SOGGA run on Pd6NiAl2 (Fmmm) (remark: doubtful: it includes the strain energy of another functional's geometry) finished: E_form = -0.6 eV atom⁻¹
SOGGA run on ZrAuGa (Pnma) (remark: doubtful: it includes the strain energy of another functional's geometry) finished: E_form = -0.7 eV atom⁻¹
r2SCAN+D3(BJ) run on ZrSnSe4 (P2/c) finished: E_form = -1.0 eV atom⁻¹
DFT-PBEsol run on TiCu3Ag5 (Imm2) finished: E_form = 0.1 eV atom⁻¹
vdW-DF2 run on Sc2Zr3C4 (C2/m) (remark: doubtful: it includes the strain energy of another functional's geometry) finished: E_form = -0.9 eV atom⁻¹
PBEsol+D3(BJ) run on AuGa5Te8 (P-42m) (remark: doubtful: it includes the strain energy of another functional's geometry) finished: E_form = -0.2 eV atom⁻¹
DFT (LDA) run on TiMo2AlC2 (P63/mmc) (remark: doubtful: it includes the strain energy of another functional's geometry) finished: E_form = -0.5 eV atom⁻¹
PET-OMat-S (machine-learned potential) run on CsRb2Cr3Se6 (Cm) finished: E_form = -0.8 eV atom⁻¹
PET-OMat-S (machine-learned potential) run on ordered K0.2Na0.8I (Immm) finished: E_form = -1.4 eV atom⁻¹
DFT-r2SCAN run on Ti2NiAl3 (P63/mmc) (remark: doubtful) finished: E_form = -0.6 eV atom⁻¹
PET-OMat-S (machine-learned potential) run on Ta3Ti2C5 (R-3m) finished: E_form = -0.8 eV atom⁻¹
TM run on InAl2N3 (Imm2) finished: E_form = -0.9 eV atom⁻¹
PET-OMAD-S (machine-learned potential) run on AuSbTe (C2/c) (remark: doubtful: it relaxed to a cell whose proportions differ from the given one's by over 8%) finished: E_form = -0.1 eV atom⁻¹
DFT-HSE06 run on TaNiAl2 (P4/mmm) (remark: doubtful: it includes the strain energy of another functional's geometry) finished: E_form = -0.5 eV atom⁻¹
DFT-HSE06 run on NaAsS2 (C2/c) finished: E_form = -0.6 eV atom⁻¹
PET-OMat-S (machine-learned potential) run on MnV2S6 (C2/m) (remark: doubtful: it includes the strain energy of another functional's geometry) finished: E_form = -0.7 eV atom⁻¹
optB88-vdW run on La2Ir2RhHg (C2/m) (remark: doubtful: it includes the strain energy of another functional's geometry) finished: E_form = -0.7 eV atom⁻¹
PET-MAD-S 1.6 (machine-learned potential) run on La3Bi7 (Cmmm) finished: E_form = -0.7 eV atom⁻¹
MACE-MPA-0 (machine-learned potential) run on Cs2Rb2K4PdPt3Te8 (P1) finished: E_form = -0.8 eV atom⁻¹
DFT (LDA) run on Ti4AlSiN2 (P-6m2) (remark: doubtful: it includes the strain energy of another functional's geometry) finished: E_form = -1.5 eV atom⁻¹
DFT-HSE06 run on VRu3Si2 (P4/mmm) (remark: doubtful: it includes the strain energy of another functional's geometry) finished: E_form = -0.8 eV atom⁻¹
SOGGA run on CdIrSn2 (Cmcm) finished: E_form = -0.2 eV atom⁻¹
MACE-MPA-0 (machine-learned potential) run on Ni6ZnGa8 (R-3) finished: E_form = -0.4 eV atom⁻¹
DFT-HSE06 run on MgCuSiO4 (Imma) (remark: doubtful: it includes the strain energy of another functional's geometry) finished: E_form = -2.2 eV atom⁻¹
r2SCAN+SOC run on LaSc5Zn4 (P4/mmm) (remark: doubtful: it includes the strain energy of another functional's geometry) finished: E_form = -0.3 eV atom⁻¹
DFT-PBEsol run on Ru2Si (Pnma) finished: E_form = -0.4 eV atom⁻¹
PET-OMat-S (machine-learned potential) run on Au6AgBi5In4 (Fmmm) finished: E_form = 0.0 eV atom⁻¹
SevenNet-0 (machine-learned potential) run on TaTi3Ru4 (Im-3m) finished: E_form = -0.7 eV atom⁻¹
DFT-HSE06 run on K3NbO2S2 (Fmm2) finished: E_form = -1.8 eV atom⁻¹
DFT-HSE06 run on Fr9Bi2Sb (Immm) finished: E_form = -0.3 eV atom⁻¹
PET-OMat-S (machine-learned potential) run on Bi7SbP6Se2 (Cm) finished: E_form = 0.0 eV atom⁻¹
rev-vdW-DF2 run on MgSc2Ir (P4/mmm) (remark: doubtful: it includes the strain energy of another functional's geometry) finished: E_form = -0.6 eV atom⁻¹